DFT results

According to r2SCAN meta-GGA, NpRa₄N₅ (I4, No. 79) has a hole effective mass in the ab plane of 0.84 m0 and a m_h* along c of 2.0 m0.

At the r2SCAN meta-GGA level, anti-K2NiF4-type Ca₄As₂O shows a hole effective mass in the ab plane of 0.88 m0 and a m_h* along c of 0.59 m0.

According to r2SCAN meta-GGA, SnCaO₃ (I4/mcm, No. 140) has a hole effective mass in the ab plane of 3.4 m0 and a m_h* along c of 2.5 m0.

According to r²SCAN+rVV10, Hg(ClO₄)₂·6H₂O (P3̄m1, No. 164) has a m_h* along c of 6.9 m0.

At the r²SCAN+rVV10 level, Cs2LiAlBi2 (Ibam) shows a hole mass along the a-axis of 0.44 m0, a m_h* along c of 0.74 m0 and a hole mass along the b-axis of 4.3 m0.

At the r²SCAN+rVV10 level, Bi2Te3 (R3m) shows a hole effective mass in the ab plane of 0.27 m0 and a m_h* along c of 0.28 m0. Experimentally, Bi2Te3 (R-3m) has a hole mass of 0.09 m_e (in the basal plane, cyclotron mass, B parallel to c) and a hole mass of 0.21 m_e (300 K).

At the r2SCAN meta-GGA level, NpTl₂F₆ (Cmcm, No. 63) shows a hole mass along the b-axis of 23 m0, a m_h* along c of 23 m0 and a hole mass along the a-axis of 47 m0.

According to r²SCAN+U, VMg₃O₄ (Cmmm, No. 65) has a m_h* along c of 2.2 m0, a hole mass along the a-axis of 2.9 m0 and a hole mass along the b-axis of 22 m0.